At the HSE06 level, a complex of Hf substituting for Ge and Hf substituting for Ge in α-quartz GeO₂ (charge +1, spin 1/2, about C1 symmetry, nucleus: Ge with 4 O at 1.72 to 1.75 Å, 3.68 Å from the atom with the most spin) (remark: a lower, rearranged state exists) shows a net spin within the atom's Voronoi cell of 0.000 electrons, a net s-electron spin within the atom's projector augmented-wave sphere of -0.001 electrons, a net p-electron spin within the atom's projector augmented-wave sphere of -0.001 electrons and a d contribution to the site's PAW-sphere spin magnetisation of 0.001 electrons.
According to HSE06, Al on Hf's site next to Zr on Hf's site in monoclinic HfO2 [P21/c] (charge 0, spin 1/2, about C1 symmetry, nucleus: Al with 6 O at 1.85 to 2.12 Å, part of the defect, 2.12 Å from the atom with the most spin) (remark: a lower, rearranged state exists) has an e²qQ/h of ²⁷Al of 6.55 MHz, an asymmetry of the EFG tensor of 0.46, a net spin within the atom's Voronoi cell of -0.007 electrons, a net s-electron spin within the atom's projector augmented-wave sphere of -0.002 electrons, a net p-electron spin within the atom's projector augmented-wave sphere of -0.003 electrons and a d contribution to the site's PAW-sphere spin magnetisation of -0.001 electrons.